Calculated properties

Within r²SCAN+rVV10, a C atom (in C2H6Ga; bonded to 3 H and Ga; one of 2 alike) of the adsorbed product of the step N-H* + GaMe3 → N-GaMe2* + CH4 on (101̄0) surface of GaN with one NH₂ group bound to each outermost gallium atom and one hydrogen atom to each outermost nitrogen atom (adsorbed at a surface density of 1.01 × 10¹⁴ per cm²) (remark: the product may have lower forms) is found to have a bond length d(C-H) of 1.09 Å, a bond length d(C-Ga) of 1.99 Å and a perpendicular height above the outermost heavy atom of the adsorbate-free substrate of 1.3 Å.